formula; space group; system; theory; remark; result; measured
Sn2NbS4Se2; Cm; two-dimensional (2D) nanosheet, 1 layer; DFT-LDA; -; calculated bandgap energy 0.0 eV; -
MnP-type nickel monosilicide; Pnma; (110) facet, 5.6 Å film; MACE-MPA-0 (machine-learned potential); -; surface energy γ 1.8 J/m^2; -
CdCaGeP2; P63mc; Ag replacing Cd (Ag_Cd), 1 in 6; DFT (PBEsol); -; "unit-cell edge length a 3.944 Å; lattice parameter c 16.68 Å; mean distance between the dopant and its 4 nearest neighbours 2.465 Å; relative change in mean atomic volume -0.915 %"; -
auric sulfide; Fdd2; -; PBE+D4; doubtful: the gap is so narrow that the bands may be crossed or inverted; calculated min. direct gap 0.112 eV; -
NiFe; Pmma; -; r2SCAN meta-GGA; -; "unit-cell edge length a 4.160 Å; b 2.501 Å; lattice parameter c 4.332 Å; ρ 8.439 g/cc; mean nearest-neighbour (NN) spacing 2.470 Å; smallest interatomic separation 2.470 Å"; NiFe (tetrataenite, P4/mmm): density = 8.28 g/cm³
WGeSi; C2/m; -; DFT (PBEsol); -; formation enthalpy -0.2 eV/atom; -
Te5Se3; I4/mmm; -; DFT (PBEsol); doubtful: the cell and its end members may not have kept one structure; mixing enthalpy (reference states: Te and Se, both in space group Cmmm) 6.896 meV/atom; -
Li-Ag compound LiAg2; P-3m1; (0001) facet, 13.7 Å film; DFT (PBEsol); -; E_vac − E_F 4.1 eV; -
MoTaS2Se2; P-6m2; As substituting for S, 1 in 8; rev-vdW-DF2; doubtful: it includes the strain energy of another functional's geometry; substitution energy 2.5 eV; -
ZrHf3CN3; R3m; (11-20) facet, 6.5 Å film; r2SCAN meta-GGA; -; DOS within ~0.2 eV of E_F 0.469 states/eV per atom; -
In5NAs4; R3m; -; DFT (PBE); without LO-TO splitting; ω_max(Γ) 466 cm-1; -
CdZnNF; P3m1; (11-20) surface, 10.2 Å film; DFT (PBE); -; E_vac − E_F 4.5 eV; -
Sn3CaSe2S2; P4/mmm; -; MACE-MPA-0+D3(BJ) (machine-learned potential); -; "Voigt–Reuss–Hill shear modulus 20.89 GPa; isotropic Young's modulus in the Voigt–Reuss–Hill (VRH) scheme 55.68 GPa; highest phonon frequency at q = 0 for the cell used in the calculation 193.5 cm-1"; -
zirconium tantalum niobium nitride (ZrTaNb2N4); P3m1; (11-20) facet, 4.5 Å film; DFT (PBEsol); -; surface energy γ 2.7 J/m^2; -
Pd-Ni compound PdNi4; C2/m; (100) facet, 7.2 Å film; SevenNet-0 (machine-learned potential); -; surface energy γ 1.6 J/m^2; -
aluminum indium nitride (AlInN2); R3m; C replacing N (C_N) (next to 3 Al and 1 In), 12.5% C; DFT (PBEsol); -; "calculated max. energy gap near E_F 0.743 eV; calculated electronic gap between occupied and empty levels 0.000 eV"; Al0.5In0.5N (alloy, wurtzite, P63mc): optical gap = 2.56 eV (film, sputtered on sapphire, degenerate n-type 10^20-10^21 cm-3, Burstein-Moss shifted)